Within DFT-PBEsol, monoclinic BaSrMgGa2As4 (Cm) (remark: doubtful) is found to have a near-Fermi-level density of states (DOS, window half-width ≈ 0.2 eV) of 0.199 states/eV per atom. rhombohedral KYIn2Cl6 (R3) (ordering with R3 symmetry, 100% of pairs unlike) was studied in DFT-HSE06, where its volume per atom equals 34.2 Å3/atom. Within DFT-PBEsol, Cd3Zn8 (C2/m) is found to have a calculated density of 7.891 g/cm³, an avg. NN distance r_NN of 2.635 Å, an a of 10.21 Å, a b-axis lattice constant of 3.763 Å, a cell parameter along the c axis of 10.40 Å and a β angle of the conventional unit cell of 115.0 degrees. tetragonal ZnO2 (I41/amd) was studied in TPSS, where its near-Fermi-level density of states (DOS, window half-width ≈ 0.2 eV) equals 0.844 states/eV per atom.